Calculated properties

- intermetallic Ti₄CrIr₃ [P4/mmm]: r²SCAN interband part of Im ε(ω) at a photon energy of 0.5 eV 61, interband part of Im ε(ω) at a photon energy of 0.75 eV 43, interband part of Im ε(ω) at a photon energy of 1 eV 35, interband part of Im ε(ω) at a photon energy of 1.25 eV 28, interband part of Im ε(ω) at a photon energy of 1.5 eV 27, interband part of Im ε(ω) at a photon energy of 2 eV 23
- holmium rhodium silicide (HoRh₂Si₂) [I4/mmm]: r²SCAN interband part of Im ε(ω) at a photon energy of 0.5 eV 43, interband part of Im ε(ω) at a photon energy of 0.75 eV 37, interband part of Im ε(ω) at a photon energy of 1 eV 36, interband part of Im ε(ω) at a photon energy of 1.25 eV 25, interband part of Im ε(ω) at a photon energy of 1.5 eV 21, interband part of Im ε(ω) at a photon energy of 2 eV 17
- intermetallic La₂Au₆Al₃ [R3̄c]: r²SCAN interband part of Im ε(ω) at a photon energy of 3 eV 11, interband part of Im ε(ω) at a photon energy of 5 eV 7.4
- strontium zinc arsenide (Sr₃Zn₂As₄) [C2/m]: r2SCAN+rVV10 interband part of Im ε(ω) at a photon energy of 3 eV 12, interband part of Im ε(ω) at a photon energy of 5 eV 9.8
- intermetallic SrIr₂ [P6₃/mmc]: r²SCAN interband part of Im ε(ω) at a photon energy of 3 eV 13, interband part of Im ε(ω) at a photon energy of 5 eV 6.6
- intermetallic LaCuAl₅ [P4/mmm]: r²SCAN interband part of Im ε(ω) at a photon energy of 3 eV 16, interband part of Im ε(ω) at a photon energy of 5 eV 6.3
- intermetallic Fe₂MnGa [Immm]: r²SCAN interband part of Im ε(ω) at a photon energy of 3 eV 12, interband part of Im ε(ω) at a photon energy of 5 eV 6.8
- intermetallic CaAu₆Ga [P4/mmm]: r²SCAN interband part of Im ε(ω) at a photon energy of 3 eV 7.7, interband part of Im ε(ω) at a photon energy of 5 eV 5.3
- intermetallic NiSn₄ [P4/mmm]: r²SCAN interband part of Im ε(ω) at a photon energy of 0.5 eV 70, interband part of Im ε(ω) at a photon energy of 0.75 eV 57, interband part of Im ε(ω) at a photon energy of 1 eV 35, interband part of Im ε(ω) at a photon energy of 1.25 eV 42, interband part of Im ε(ω) at a photon energy of 1.5 eV 37, interband part of Im ε(ω) at a photon energy of 2 eV 22
- intermetallic Y₄ScCu₅ [P4/mmm]: r²SCAN interband part of Im ε(ω) at a photon energy of 3 eV 6.6, interband part of Im ε(ω) at a photon energy of 5 eV 8.1
- Y3Ni3Ga [Cmcm]: r²SCAN interband part of Im ε(ω) at a photon energy of 3 eV 11, interband part of Im ε(ω) at a photon energy of 5 eV 5.4
- intermetallic Ti₂ZnGa [Fm3̄m]: r²SCAN interband part of Im ε(ω) at a photon energy of 0.5 eV 21, interband part of Im ε(ω) at a photon energy of 0.75 eV 21, interband part of Im ε(ω) at a photon energy of 1 eV 24, interband part of Im ε(ω) at a photon energy of 1.25 eV 27, interband part of Im ε(ω) at a photon energy of 1.5 eV 30, interband part of Im ε(ω) at a photon energy of 2 eV 20
- intermetallic HfZr₂Pt₂ [P4/mbm]: r²SCAN interband part of Im ε(ω) at a photon energy of 0.5 eV 81, interband part of Im ε(ω) at a photon energy of 0.75 eV 57, interband part of Im ε(ω) at a photon energy of 1 eV 44, interband part of Im ε(ω) at a photon energy of 1.25 eV 41, interband part of Im ε(ω) at a photon energy of 1.5 eV 31, interband part of Im ε(ω) at a photon energy of 2 eV 22
- KHgSb [P63/mmc]: r2SCAN+rVV10 interband part of Im ε(ω) at a photon energy of 3 eV 15, interband part of Im ε(ω) at a photon energy of 5 eV 3.3
- intermetallic LaCu₂Al₂ [I4/mmm]: r²SCAN interband part of Im ε(ω) at a photon energy of 0.5 eV 61, interband part of Im ε(ω) at a photon energy of 0.75 eV 43, interband part of Im ε(ω) at a photon energy of 1 eV 25, interband part of Im ε(ω) at a photon energy of 1.25 eV 17, interband part of Im ε(ω) at a photon energy of 1.5 eV 14, interband part of Im ε(ω) at a photon energy of 2 eV 8.3
- intermetallic Ti₄FeCu [P4/mmm]: r²SCAN interband part of Im ε(ω) at a photon energy of 3 eV 17, interband part of Im ε(ω) at a photon energy of 5 eV 9.2
- calcium rhodium germanide (CaRhGe₃) [Cmmm]: r²SCAN interband part of Im ε(ω) at a photon energy of 3 eV 11, interband part of Im ε(ω) at a photon energy of 5 eV 7.8
- intermetallic NbPd₂Au [Pmmn]: r²SCAN interband part of Im ε(ω) at a photon energy of 0.5 eV 19, interband part of Im ε(ω) at a photon energy of 0.75 eV 20, interband part of Im ε(ω) at a photon energy of 1 eV 24, interband part of Im ε(ω) at a photon energy of 1.25 eV 29, interband part of Im ε(ω) at a photon energy of 1.5 eV 33, interband part of Im ε(ω) at a photon energy of 2 eV 29
- nickel zinc boride (Ni₆ZnB₂) [Immm]: r²SCAN interband part of Im ε(ω) at a photon energy of 0.5 eV 125, interband part of Im ε(ω) at a photon energy of 0.75 eV 69, interband part of Im ε(ω) at a photon energy of 1 eV 50, interband part of Im ε(ω) at a photon energy of 1.25 eV 40, interband part of Im ε(ω) at a photon energy of 1.5 eV 29, interband part of Im ε(ω) at a photon energy of 2 eV 21
- intermetallic Mg₅ZrPd₆ [Immm]: r²SCAN interband part of Im ε(ω) at a photon energy of 0.5 eV 83, interband part of Im ε(ω) at a photon energy of 0.75 eV 65, interband part of Im ε(ω) at a photon energy of 1 eV 38, interband part of Im ε(ω) at a photon energy of 1.25 eV 30, interband part of Im ε(ω) at a photon energy of 1.5 eV 20, interband part of Im ε(ω) at a photon energy of 2 eV 14
- yttrium rhodium germanide (YRhGe) [Pnma]: r²SCAN interband part of Im ε(ω) at a photon energy of 3 eV 12, interband part of Im ε(ω) at a photon energy of 5 eV 8.3
- magnesium nickel germanide (Mg₂Ni₃Ge₂) [Pmma]: r²SCAN interband part of Im ε(ω) at a photon energy of 3 eV 10, interband part of Im ε(ω) at a photon energy of 5 eV 7.2
- intermetallic Hf₂CoNi [Fm3̄m]: r²SCAN interband part of Im ε(ω) at a photon energy of 3 eV 12, interband part of Im ε(ω) at a photon energy of 5 eV 11
- indium rhodium sulfide (InRh₄S₈) [F4̄3m]: r²SCAN interband part of Im ε(ω) at a photon energy of 0.5 eV 11, interband part of Im ε(ω) at a photon energy of 0.75 eV 1.7, interband part of Im ε(ω) at a photon energy of 1 eV 2.0, interband part of Im ε(ω) at a photon energy of 1.25 eV 3.8, interband part of Im ε(ω) at a photon energy of 1.5 eV 5.4, interband part of Im ε(ω) at a photon energy of 2 eV 7.5